Simulation summary

r²SCAN run on alpha-quartz SiO2 (P3221), Hf on Si's site next to interstitial O, charge -2 (remark: such values missed their lab check) finished: initial-state shift in O 1s core-electron binding energy (ΔCEBE) from its perfect-crystal value, for a single atom 0.6 Å from the defect center = -3.49 eV, initial-state shift in O 1s core-electron binding energy (ΔCEBE) from its perfect-crystal value, for a single atom 1.9 Å from the defect center = -3.01 eV, oxygen 1s initial-state core-level shift (CLS) in binding energy with respect to the pristine crystal, for the one atom with the lower value among 2 inequivalent types 2.7 Å from the center of the defect = -2.36 eV, initial-state chemical shift of the oxygen 1s binding energy, referenced to the perfect lattice, for the atom with the higher value of 2 distinct kinds lying 2.7 Å from the centre of the defect = -1.53 eV, oxygen 1s initial-state core-level shift (CLS) in binding energy with respect to the pristine crystal, for the one atom with the lower value among 2 inequivalent types 2.8 Å from the center of the defect = -2.91 eV, initial-state chemical shift of the oxygen 1s binding energy, referenced to the perfect lattice, for the atom with the higher value of 2 distinct kinds lying 2.8 Å from the centre of the defect = -1.57 eV
r²SCAN run on monoclinic hafnium(IV) oxide (P21/c), C–S complex (C_O–S_O), charge state -2, at two O sites coordinated by 4 Hf at 2.14–2.25 Å and 3 Hf at 2.04–2.14 Å, respectively (remark: such values missed their lab check) finished: initial-state O 1s ΔBE referenced to the defect-free host (1 atom, distance to defect center 4.0 Å, algebraic maximum over 3 nonequivalent sites at that distance) = -0.36 eV
r²SCAN run on ordered Hf0.5Zr0.5O2 (Pc), F–Si complex (F_O–Si_Hf), polar orthorhombic, layer-by-layer Hf/Zr ordering on (001), defect charge +1, O site (nearest neighbors: 2 Hf at 2.04–2.13 Å, 1 Zr at 2.17 Å) (remark: such values missed their lab check) finished: initial-state chemical shift of the oxygen 1s binding energy, referenced to the perfect lattice, for the atom with the higher value of 2 distinct kinds lying 3.0 Å from the centre of the defect = 1.23 eV, initial-state shift in O 1s core-electron binding energy (ΔCEBE) from its perfect-crystal value, for a single atom 3.3 Å from the defect center = 0.12 eV, initial-state shift in O 1s core-electron binding energy (ΔCEBE) from its perfect-crystal value, for a single atom 3.4 Å from the defect center = 0.25 eV, initial-state shift in O 1s core-electron binding energy (ΔCEBE) from its perfect-crystal value, for a single atom 3.9 Å from the defect center = 0.02 eV, initial-state shift in O 1s core-electron binding energy (ΔCEBE) from its perfect-crystal value, for a single atom 4.2 Å from the defect center = 0.08 eV, initial-state shift in O 1s core-electron binding energy (ΔCEBE) from its perfect-crystal value, for a single atom 4.5 Å from the defect center = 0.00 eV
r²SCAN run on monoclinic zirconium(IV) oxide, Ga substitutional on Zr (Ga_Zr), charge state -1 (remark: such values missed their lab check) finished: initial-state shift in O 1s core-electron binding energy (ΔCEBE) from its perfect-crystal value, for a single atom 2.7 Å from the defect center = -0.75 eV, initial-state shift in O 1s core-electron binding energy (ΔCEBE) from its perfect-crystal value, for a single atom 3.6 Å from the defect center = -0.19 eV, initial-state shift in O 1s core-electron binding energy (ΔCEBE) from its perfect-crystal value, for a single atom 3.7 Å from the defect center = -0.12 eV
r²SCAN run on InGaZnO4 (P2/m), Al on Ga's site next to Si on Ga's site, Ga and Zn ordered in rows, charge +1 (remark: such values missed their lab check) finished: initial-state shift in O 1s core-electron binding energy (ΔCEBE) from its perfect-crystal value, for a single atom 3.5 Å from the defect center = 0.48 eV
r²SCAN run on bixbyite diindium trioxide (Ia-3), Si–O complex (Si_In–O_i), +1 charge state, on the indium site with 6 oxygen neighbors between 2.13 and 2.23 Å (remark: such values missed their lab check) finished: initial-state chemical shift of the oxygen 1s binding energy, referenced to the perfect lattice, for the atom with the higher value of 2 distinct kinds lying 2.5 Å from the centre of the defect = 0.67 eV, initial-state shift in O 1s core-electron binding energy (ΔCEBE) from its perfect-crystal value, for a single atom 3.4 Å from the defect center = 0.33 eV, initial-state shift in O 1s core-electron binding energy (ΔCEBE) from its perfect-crystal value, for a single atom 3.8 Å from the defect center = 0.27 eV, initial-state shift in O 1s core-electron binding energy (ΔCEBE) from its perfect-crystal value, for a single atom 3.9 Å from the defect center = 0.29 eV
r²SCAN run on hexagonal La2O3 (P-3m1), vacancy of La, charge -3 (remark: such values missed their lab check) finished: initial-state O 1s BE shift vs. the perfect crystal (avg. of 3 atoms, 2.5 Å from defect center) = -0.67 eV, initial-state O 1s BE shift vs. the perfect crystal (avg. of 2 atoms, 3.0 Å from defect center) = -0.57 eV, initial-state shift in O 1s core-electron binding energy (ΔCEBE) from its perfect-crystal value, for a single atom 3.1 Å from the defect center = -0.60 eV, initial-state shift in O 1s core-electron binding energy (ΔCEBE) from its perfect-crystal value, for a single atom 3.3 Å from the defect center = -0.62 eV, initial-state shift in O 1s core-electron binding energy (ΔCEBE) from its perfect-crystal value, for a single atom 3.6 Å from the defect center = -0.26 eV
r²SCAN run on argutite (germanium(IV) oxide), As substitutional on Ge (As_Ge), charge state -1 (remark: such values missed their lab check) finished: average initial-state O 1s core-level shift (CLS, binding-energy scale) from pristine bulk for 4 atoms in the shell 2.0 Å from the defect center, lower in value of the shell's 2 environments = -0.78 eV, oxygen 1s initial-state chemical shift in binding energy, referenced to the perfect lattice and averaged over the 2 atoms in the higher-valued of 2 distinct sets lying 2.0 Å from the centre of the defect = -0.59 eV, initial-state Ge 2p BE shift vs. the perfect crystal (avg. of 2 atoms, 2.9 Å from defect center) = -0.50 eV, initial-state O 1s BE shift vs. the perfect crystal (avg. of 4 atoms, 3.3 Å from defect center) = -0.24 eV, initial-state Ge 2p BE shift vs. the perfect crystal (avg. of 3 atoms, 3.4 Å from defect center) = -0.33 eV
r²SCAN run on cubic yttrium sesquioxide (Ia-3), native O interstitial (O_i), charge state +2 (remark: such values missed their lab check) finished: initial-state shift in O 1s core-electron binding energy (ΔCEBE) from its perfect-crystal value, for a single atom 3.3 Å from the defect center = 0.57 eV, oxygen 1s initial-state core-level shift (CLS) in binding energy with respect to the pristine crystal, for the one atom with the lower value among 2 inequivalent types 3.5 Å from the center of the defect = 0.46 eV, initial-state chemical shift of the oxygen 1s binding energy, referenced to the perfect lattice, for the atom with the higher value of 2 distinct kinds lying 3.5 Å from the centre of the defect = 0.54 eV, initial-state shift in O 1s core-electron binding energy (ΔCEBE) from its perfect-crystal value, for a single atom 3.6 Å from the defect center = 0.53 eV, initial-state shift in O 1s core-electron binding energy (ΔCEBE) from its perfect-crystal value, for a single atom 3.8 Å from the defect center = 0.79 eV
r²SCAN run on beta-gallium sesquioxide, Mg substitutional on Ga (Mg_Ga), -1 charge state, on the gallium site with 6 oxygen neighbors between 1.94 and 2.07 Å (remark: such values missed their lab check) finished: initial-state O 1s BE shift vs. the perfect crystal (avg. of 3 atoms, 2.0 Å from defect center) = -1.02 eV, average initial-state O 1s core-level shift (CLS, binding-energy scale) from pristine bulk for 2 atoms in the shell 2.1 Å from the defect center, lower in value of the shell's 2 environments = -0.80 eV, initial-state chemical shift of the oxygen 1s binding energy, referenced to the perfect lattice, for the atom with the higher value of 2 distinct kinds lying 2.1 Å from the centre of the defect = -0.77 eV
r²SCAN run on disilicon dinitride oxide (Si2N2O) (Cmc21), F–O complex (F_O–O_N), charge state -2 (remark: such values missed their lab check) finished: initial-state shift in O 1s core-electron binding energy (ΔCEBE) from its perfect-crystal value, for a single atom 2.4 Å from the defect center = -2.32 eV, initial-state shift in N 1s core-electron binding energy (ΔCEBE) from its perfect-crystal value, for a single atom 2.5 Å from the defect center = -2.05 eV, nitrogen 1s initial-state core-level shift (CLS) in binding energy with respect to the pristine crystal, for the one atom with the lower value among 2 inequivalent types 2.7 Å from the center of the defect = -1.71 eV, initial-state chemical shift of the nitrogen 1s binding energy, referenced to the perfect lattice, for the atom with the higher value of 2 distinct kinds lying 2.7 Å from the centre of the defect = -1.27 eV, initial-state shift in N 1s core-electron binding energy (ΔCEBE) from its perfect-crystal value, for a single atom 3.1 Å from the defect center = -1.71 eV, initial-state shift in O 1s core-electron binding energy (ΔCEBE) from its perfect-crystal value, for a single atom 3.1 Å from the defect center = -1.64 eV
r²SCAN run on alpha-aluminum(III) oxide, Ir interstitial (Ir_i), charge state -1 (remark: such values missed their lab check) finished: initial-state shift in O 1s core-electron binding energy (ΔCEBE) from its perfect-crystal value, for a single atom 1.0 Å from the defect center = -1.09 eV, initial-state shift in O 1s core-electron binding energy (ΔCEBE) from its perfect-crystal value, for a single atom 2.6 Å from the defect center = -0.29 eV, oxygen 1s initial-state core-level shift (CLS) in binding energy with respect to the pristine crystal, for the one atom with the lower value among 2 inequivalent types 2.7 Å from the center of the defect = -0.58 eV, initial-state chemical shift of the oxygen 1s binding energy, referenced to the perfect lattice, for the atom with the higher value of 2 distinct kinds lying 2.7 Å from the centre of the defect = -0.24 eV, average initial-state O 1s core-level shift (CLS, binding-energy scale) from pristine bulk for 2 atoms in the shell 2.9 Å from the defect center, lower in value of the shell's 2 environments = -0.83 eV, initial-state chemical shift of the oxygen 1s binding energy, referenced to the perfect lattice, for the atom with the higher value of 2 distinct kinds lying 2.9 Å from the centre of the defect = -0.24 eV
r²SCAN run on cubic scandium sesquioxide, vacancy–vacancy complex (Va_O–Va_Sc), -1 charge state, on the scandium site with 6 oxygen neighbors between 2.08 and 2.16 Å (remark: such values missed their lab check) finished: initial-state shift in O 1s core-electron binding energy (ΔCEBE) from its perfect-crystal value, for a single atom 3.4 Å from the defect center = 0.06 eV, initial-state shift in O 1s core-electron binding energy (ΔCEBE) from its perfect-crystal value, for a single atom 3.5 Å from the defect center = 0.20 eV
r²SCAN run on zinc monoxide (ZnO), Si–vacancy complex (Si_Zn–Va_Zn), charge state 0 (remark: such values missed their lab check) finished: initial-state shift in O 1s core-electron binding energy (ΔCEBE) from its perfect-crystal value, for a single atom 1.1 Å from the defect center = 0.21 eV, initial-state O 1s BE shift vs. the perfect crystal (avg. of 2 atoms, 2.3 Å from defect center) = 0.98 eV, initial-state shift in O 1s core-electron binding energy (ΔCEBE) from its perfect-crystal value, for a single atom 2.7 Å from the defect center = -1.16 eV, initial-state shift in O 1s core-electron binding energy (ΔCEBE) from its perfect-crystal value, for a single atom 2.8 Å from the defect center = -1.11 eV, initial-state shift in O 1s core-electron binding energy (ΔCEBE) from its perfect-crystal value, for a single atom 3.2 Å from the defect center = 0.99 eV, initial-state shift in O 1s core-electron binding energy (ΔCEBE) from its perfect-crystal value, for a single atom 3.6 Å from the defect center = -1.29 eV